r²SCAN+rVV10 gives one Sn atom on free-standing monolayer 1H-WS2 with two neighbouring S vacancies in the upper face (where it lands from below) (remark: this method missed its lab check) an out-of-plane position relative to the sheet centre plane of -3.71 Å. r²SCAN+rVV10 predicts that single Mn atom on S-deficient freestanding monolayer GaS, one S atom removed from the top surface (as adsorbed, incident from above) (remark: this method missed its lab check) has an out-of-plane position relative to the sheet centre plane of 2.70 Å. r²SCAN+rVV10 gives one Ca atom on free-standing monolayer h-BN with a 21.8° tilt boundary of pentagons and heptagons, with N-N bonds (where it lands from above) (remark: this method missed its lab check) an out-of-plane position relative to the sheet centre plane of 1.90 Å. r²SCAN+rVV10 gives Hf single atom + 2 V_S (adjacent, both top layer) in free-standing 1H-WS2 monolayer (as adsorbed, incident from above) (remark: this method missed its lab check) an out-of-plane position relative to the sheet centre plane of 1.99 Å.